Simulation summary

According to DFT (LDA), Ba3Hf2TiP6 (space group #12) (remark: doubtful: it includes the strain energy of another functional's geometry) has a ΔE_mix vs. R-3m BaTiP2 and R-3m BaHfP2 of 8.019 meV atom⁻¹.